DFT results

- hexagonal Sn2InFe3 (P6/mmm): r²SCAN formation energy per atom 0.05 eV atom⁻¹
- rhombohedral Zn2Cu15Ca2 (R-3m): r²SCAN formation energy per atom -0.09 eV atom⁻¹
- rhombohedral Co3Fe4Ge (R-3m): r²SCAN formation energy per atom 0.04 eV atom⁻¹
- TaNbB (Cmcm): r2SCAN+rVV10 formation energy per atom -0.59 eV atom⁻¹
- CuZn2F5 (Cmcm): r²SCAN formation energy per atom -2.12 eV atom⁻¹
- Gd2S3-type scandium oxide: r²SCAN formation energy per atom -3.71 eV atom⁻¹ [experiment: Sc2O3 (cubic, Ia-3): formation enthalpy -1908 kJ/mol, or -3.955 eV/atom (298 K)]
- trigonal La4Pb2I3 (P-3m1): r2SCAN+rVV10 formation energy per atom -1.26 eV atom⁻¹
- Co5Al4Ge (P4/mmm): r²SCAN formation energy per atom -0.41 eV atom⁻¹